## aqueous Si-Si cleavage reaction between NH$_3$ and the Si(SiH$_3$)F$_2$-SiH$_3$ cluster model of silicon, 3 further explicit waters, etchant at 1 mol/L, associative path
LC-ωPBE-D3(BJ)/SMD//B3LYP-D4 results
remark: this method missed its lab check
Gibbs energy barrier at 25 °C (largest rise from the reactants or any minimum reached first, even off the path): 121.1 kJ/mol
log10 of the Eyring rate per bond in s⁻¹ (25 °C, 1 mol/L of etchant): -8.4